DFT results

DFT (r2SCAN) predicts that Ti3Pt5 on 4H-SiC(0001) has an interfacial energy of 1.63 J m⁻².
r2SCAN+rVV10 gives Mo(110) grown on Ge(110) (remark: this method failed a lab check: work of separation) a W_sep of 3.47 J m⁻².
DFT (r2SCAN) predicts that amorphous Ga0.6Y0.4O1.5 on GaN (remark: a learned potential made the glass) has a gate dielectric density of 4.951 g/cm3 and an electronic dielectric constant of the gate insulator of 3.507.
r2SCAN+rVV10 with HSE06 band edges gives a NiAl(110)/rock salt-structured MgO(110) stack an n-type Schottky barrier height of 2.70 eV.
r2SCAN+rVV10 gives a Pb(001)/wolframite-structured InTaO₄(010) stack (remark: this method failed a lab check: a work of adhesion's change between two substrates) a W_sep of 0.64 J m⁻², an interfacial work of adhesion (bounded above by 2γ of the metal) of 0.64 J m⁻² and a contact angle θ of 68 °.
r2SCAN+rVV10 predicts that Dy(101̄0) grown on KAlF₄(001) (remark: this method failed a lab check: work of separation) has a W_sep of 0.19 J m⁻².
r2SCAN+rVV10 predicts that Cs(110) grown on Al₄CO₄(110) has a shortest distance across the interface of 2.77 Å and an interface dipole (ID) of -1.16 eV.
r2SCAN+rVV10 with HSE06 band edges gives Nb₂O₅(100) contacted by Ti₃AlC₂(0001) (remark: this method failed a lab check: a barrier's change between two metals on one substrate) an n-type Schottky barrier height of 0.35 eV and a p-type Schottky barrier height of 3.76 eV.
r2SCAN+rVV10 gives InSe(0001) (P6̄m2) grown on tetragonal PbTiO₃(100) a W_sep of 0.34 J m⁻², a shortest distance across the interface of 3.05 Å and an interface dipole (ID) of -0.06 eV.
HSE06 + SOC gives the MgS₁₋ₓSeₓ (x = 0.625)/ZnSe₁₋ₓTeₓ (x = 0.8125) interface, strained to InP (110) a conduction-band edge of ZnSe₀.₁₈₇₅Te₀.₈₁₂₅ above that of MgS₀.₃₇₅Se₀.₆₂₅ of 0.198 eV, a valence-band edge of MgS₀.₃₇₅Se₀.₆₂₅ above that of ZnSe₀.₁₈₇₅Te₀.₈₁₂₅ of -1.943 eV, a calculated Eg(MgS₀.₃₇₅Se₀.₆₂₅) of 3.640 eV and a calculated Eg(ZnSe₀.₁₈₇₅Te₀.₈₁₂₅) of 1.895 eV.
r2SCAN+rVV10 gives HfO₂(010) (Pbca) grown on ZrN(100) (remark: an idealized interface; this method failed its lab check) a clamped-ion interfacial 1/C of 1.0 m²/F and a ΔEOT (frozen ions) of 0.4 Å.
DFT (r2SCAN) predicts that the interface between a-Ta₀.₉Sc₀.₁O₂.₄ and GaN (remark: a learned potential made the glass) has a gate dielectric density of 6.589 g/cm3 and an electronic dielectric constant of the gate insulator of 3.896.
r2SCAN+rVV10 predicts that Fd-3m TiW(100) [bcc (100)] on P-31m CdAs2O6(10-12) (remark: this method failed a lab check: work of separation) has a W_sep of 4.08 J m⁻².
r2SCAN+rVV10 predicts that Nb₃Pt(110) grown on CuAlS₂(110) (remark: this method failed a lab check: work of separation) has a W_sep of 2.26 J m⁻².
r2SCAN with hybrid band edges predicts that the interface between a-Zn₀.₉Ti₀.₁O₁.₁ and ML MoS₂ (remark: a learned potential made the glass; this method failed its lab check) has a conduction band offset (Zn₀.₉Ti₀.₁O₁.₁ minus MoS₂) of 0.715 eV and a valence band offset (barrier for holes from MoS₂ into Zn₀.₉Ti₀.₁O₁.₁) of 0.578 eV.
r2SCAN+rVV10 with HSE06 band edges gives Ge₂Sb₂Te₅(0001) with a Sr₄As₂O(101) overlayer a valence-band edge of Sr₄As₂O above that of Ge₂Sb₂Te₅ of -0.11 eV and a conduction-band edge of Sr₄As₂O above that of Ge₂Sb₂Te₅ of 1.30 eV.